{"formula": "WS2", "case": "S PKA, 2H polytype, bonded to 3 W, 168-atom cell at 0 K, r2SCAN+rVV10 lattice, recoil about 3° off [11-20] and 47° from a bonded neighbour, impact parameter 0.2 Å to the S atom 3.2 Å ahead", "xc": "r2SCAN molecular dynamics", "remark": "not checked against measurements; from the kinematics of one head-on collision with a free atom", "minimum hydrogen ion kinetic energy to reach the recoil threshold for any stable defect [eV]": 200, "minimum helium ion kinetic energy to reach the recoil threshold for any stable defect [eV]": 60.0, "minimum boron ion kinetic energy to reach the recoil threshold for any stable defect [eV]": 31.4, "minimum fluorine ion kinetic energy to reach the recoil threshold for any stable defect [eV]": 25.4, "minimum argon ion kinetic energy to reach the recoil threshold for any stable defect [eV]": 24.0, "minimum arsenic ion kinetic energy to reach the recoil threshold for any stable defect [eV]": 28.2}